DFT results

We ran PET-OMat-S (machine-learned potential) on SbSc [No. 225] (at p = 16 GPa) and found that its volume is 21.4 Å³ per atom. We ran PET-OMat-S (machine-learned potential) on AlCuNi [No. 107] and found that its compression modulus is 149 GPa. We ran DFT-PBEsol on CuInN2Rb [No. 115] and found that its computed energy band gap is 0.00 eV. When PbHgTe2 [P3m1] is calculated with rVV10, the volume is 42.3 Å³ per atom. When Ge5N8Si [No. 82] ((001)-plane biaxial strain: +2.4%) is calculated with PET-MAD-S 1.6 (machine-learned potential), the volume is 11.2 Å³ per atom. We ran PBEsol+D3 on CGeSn2 [No. 31] and found that its density of states N(E) averaged over approximately E_F ± 0.2 eV is 0.090 states/eV per atom. When β′-AgZn [No. 221] is calculated with DFT-PBEsol, the mass density is 9.534 g/cm3, the average nearest-neighbor distance ⟨d_NN⟩ is 2.696 Å, the unit-cell parameter a is 3.113 Å and the Ag-site bond length averaged over the 8 nearest neighbours is 2.696 Å. Experimentally, it has a = 3.16 Å (β', cP2). When CsLiO6Ta2 [No. 225] is calculated with DFT-PBEsol, the volume is 13.0 Å³ per atom. When Ba3S5Sn [No. 140] ((001)-plane biaxial strain: +3%) is calculated with r²SCAN+D3(BJ), the computed energy band gap is 2.06 eV. We ran DFT-PBE on InMn2O6Sc [No. 164] (AFM, alternating (0001) planes) and found that its net magnetization is 0.00 μ_B/atom. When CoNi2Si6 [No. 139] is calculated with SevenNet-0 (machine-learned potential), the E_f is -0.42 eV/atom. We ran DFT-PBEsol on GeSi2 [No. 194] and found that its density of states N(E) averaged over approximately E_F ± 0.2 eV is 0.450 states/eV per atom. We ran DFT (LDA) on MgO2Zn [No. 166] (-1% strain applied along the [0001] axis) and found that its volume is 9.2 Å³ per atom. When Co3Ni3Pd2 [No. 6] ((001)-plane biaxial strain: -1%) is calculated with DFT-PBE, the net magnetization is 1.02 μ_B/atom. When Cu5Mg3O8 [No. 6] is calculated with SevenNet-0 (machine-learned potential) (remark: without LO-TO splitting), the highest Γ-point phonon frequency is 522 cm^-1. When Ge2SSe [No. 166] is calculated with DFT (LDA), the volume is 19.7 Å³ per atom.